At the PET-OMat-S (machine-learned potential) level, tetragonal ordered K0.5Na0.5MgAs (#99) (remark: without LO-TO splitting) shows a top optical phonon of 293 cm-1.
According to GGA-PBEsol, Ca4SSe3 (P4/mmm) (remark: without LO-TO splitting) has a top optical phonon of 261 cm-1.